Formula  Symmetry  Functional  Remark  Calculated bandgap [eV]
Mo2SSeTe2  P3m1, no. 156  TPSS  -  0.29
GaAlSb2  R3m  LDA (VWN)  doubtful: the gap is so narrow that the bands may be crossed or inverted  0.05